Simulation summary

We ran GGA-PBEsol on Y2ScAlO6 (space group P-6m2) and found that its incompressibility is 171 GPa.
We ran GGA-PBEsol on Ga6SbBi5 (space group Pmm2) (+2.4% uniaxial strain along [100]) and found that its near-Fermi-level density of states (DOS, window half-width ≈ 0.4 eV) is 0.105 states/eV per atom, its energy relative to the unstrained structure is 3.142 meV/atom and its σ (uniaxial, tension positive) is 1.278 GPa.
We ran HSE06@PBE on PtPdF8 (space group C2) (-1% uniaxial strain along [100]) (remark: doubtful: the step to a band edge, which was taken from another method's bands, may not hold here) and found that its theoretical bandgap is 2.27 eV.
We ran PBE+D3(BJ) on GaInSeTe (space group P6̄m2) and found that its elastic constant C44 is 9.04 GPa and its Poisson's ratio ν_H in the Hill approximation is 0.273.
When SnZnCu₂SSe₃ (space group Cm) is calculated with GGA-PBEsol, the average volume per atom is 21.9 Å³/atom.
When Ge₂ZrHfO₆ (space group Pmm2) is calculated with SevenNet-l3i5 (machine-learned potential), the average volume per atom is 14.4 Å³/atom.
When Zn₂HgCdS₄ (space group P3m1) (+1% (0001) biaxial strain) is calculated with GGA-PBEsol, the electron effective mass is 0.10 m0.
We ran GGA-PBE on ordered Ga₀.₅Al₀.₅Sb (space group R3m) (-1.5% [112̄0] uniaxial strain) and found that its electron effective mass is 0.04 m0.
When a sheet of ordered Sn₀.₅Ge₀.₅Se (uniaxial ΔL/L_0 = +3.2% along the in-plane direction orthogonal to a shortest lattice vector) is calculated with GGA-PBEsol, the cell parameter a is 4.009 Å, the b-axis lattice constant is 4.369 Å, the average nearest-neighbor distance is 2.597 Å, the vertical height h between the lowest and highest atoms is 2.666 Å, the shortest center-to-vertex distance in the Se coordination polyhedron is 2.520 Å and the longest Se–neighbour distance in the first coordination sphere is 3.123 Å.
We ran r²SCAN on Cu₆CSe (space group P6̄m2) (remark: doubtful: it includes the strain energy of another functional's geometry) and found that its E_f is 0.54 eV/atom.
We ran GGA-PBE on ordered CdS₀.₇₅Se₀.₂₅ (space group Cm) (-4.5% biaxial (001) strain at constant perpendicular cell length) and found that its avg. in-plane stress (+ = tension) is -6.138 GPa.
We ran PET-OMat-S (machine-learned potential) on AlGa₂N₃ (space group P3m1) (pressure: 6 GPa) and found that its average volume per atom is 11.0 Å³/atom.
We ran LDA on Pb₃TeO₆ (space group Cmcm) and found that its theoretical lowest direct band-gap energy E_dir is 1.055 eV.
When ordered Cd₀.₂₅Zn₀.₇₅Se (space group P4̄3m) is calculated with PBE+D3, the average volume per atom is 24.0 Å³/atom.
We ran PBE+U on KNa2Co2O4 (space group Fdd2) and found that its average volume per atom is 14.2 Å³/atom.
We ran MACE-MPA-0 (machine-learned potential) on Ni₅PtFeMn (space group P4/mmm) and found that its incompressibility is 196 GPa.
When SbTaS₂Se₂ (space group P6̄m2) (-1% [112̄0] uniaxial strain) is calculated with vdW-DF-C09, the near-Fermi-level density of states (DOS, window half-width ≈ 0.2 eV) is 0.598 states/eV per atom.
When ordered GaP₀.₅As₀.₅ (space group P4̄m2) is calculated with GGA-PBE, the hole effective mass (harmonic mean over directions) is 0.116 m0.
We ran AM05 on VTa₃O₁₀ (space group Pm) (remark: doubtful: it includes the strain energy of another functional's geometry) and found that its E_f is -2.63 eV/atom.
We ran GGA-PBEsol on a sheet of NbSeTe (-2% biaxial strain in its plane) and found that its average nearest-neighbor distance is 2.629 Å, its vertical height h between the lowest and highest atoms is 3.944 Å, its shortest center-to-vertex distance in the Nb coordination polyhedron is 2.556 Å and its longest Nb–neighbour distance in the first coordination sphere is 2.804 Å.
We ran GGA-PBE on Cd₂SnCuSe₄ (space group C2/m) (pressure: 12 GPa) and found that its theoretical bandgap is 0.00 eV.
We ran optB86b-vdW on MoO2-type TcO₂ and found that its average volume per atom is 10.6 Å³/atom.
When Hg₂Na₂CTe (space group P6̄m2) (lattice fixed to that of Na₂Hg₂CSe) is calculated with vdW-DF-cx (remark: doubtful: it relaxed to a cell whose proportions differ from the given one's by over 8%), the near-Fermi-level density of states (DOS, window half-width ≈ 0.2 eV) is 0.377 states/eV per atom.
We ran GGA-PBEsol on GaB₅P₃As₃ (space group P3m1) and found that its near-Fermi-level density of states (DOS, window half-width ≈ 0.4 eV) is 0.152 states/eV per atom, its polycrystalline shear modulus in the Voigt-Reuss-Hill approximation is 90.25 GPa, its VRH-averaged elastic modulus E is 220.0 GPa, its elastic constant C11 is 238.3 GPa, its elastic constant C12 is 70.40 GPa and its elastic constant C13 is 58.12 GPa.